DFT results

We ran crystal optics for second-harmonic generation (r2SCAN+rVV10's bands, shifted to HSE06's gap) on monoclinic H1 O3 P1 Sn1 (Cc) and found that its shortest phase-matching SHG output wavelength is 442 nm and its birefringence Δn at 1064 nm is 0.057.